| formula | system | method | remark | initial-state chemical shift of the Ga 1s binding energy from its mean in the defect-free film [eV] | initial-state chemical shift of the Ga 1s XPS binding energy from the same atom's defect-free value [eV] |
|---|---|---|---|---|---|
| amorphous-phase InGaZnO$_{4}$ | Ga atom (bonded to 5 O; 2.89 Å from the defect) at interstitial H (charge +1; as a hydroxyl; nearest metals Zn at 2.3 Å, Zn at 2.3 Å, Zn at 2.5 Å, In at 2.6 Å and Ga at 2.9 Å) | DFT (r2SCAN) | not checked against measurements; a learned potential made the glass; without the cell's charged background, about 0.2 eV higher per unit of positive charge; with the core hole its sign may differ | 0.20 | 0.05 |